| Compound | Case | Theory | Energy relative to the unstrained cell [meV/atom] | Shear stress [GPa] |
|---|---|---|---|---|
| w-AlN | shear strain of +2.25% between the [0001] and [1-100] directions | MS1 | 1.981 | 2.713 |